Computed values

Task: estimate the r2SCAN result for CSiSnTi (No. 160).
Answer: V/N 18.1 A^3/atom